Simulation summary

Within r2SCAN, an O vacancy with 2 N in place of 2 O beside it near the interface of monoclinic HfO2(001) on amorphous SiO2 (0.7 Å into the monoclinic HfO2 from interface 1) (remark: one site in one model; a metastable level in HSE06; a nearby site is lower; a lower state of another sort isn't counted; the same calculation in HSE06 missed its lab check) is found to have a transition level above valence band of monoclinic HfO2 (+3/+2) of 0.41 eV and a transition level above valence band of monoclinic HfO2 (+2/+1) of 1.30 eV.